[r²SCAN] face-centred cubic copper with a clean, flat (311) surface, primitive surface cell (remark: not checked against measurements): R_inter (fraction of electrons reflected into another band) = 0.00